Calculated properties

[DD-PBE0 on HSE06 geometries] wurtzite zinc oxide (P6_3mc, #186), Ni-for-Zn substitution, charge +1, spin 3/2, about C3v symmetry, nucleus: Zn with 4 O at 1.96 to 2.03 Å, 3.22 Å from the atom with the most spin, mean of 3 alike: ⁶⁷Zn electric quadrupole coupling e²qQ/h = 10.5 MHz, spin-up minus spin-down electron count in the atom's Voronoi cell = 0.003 electrons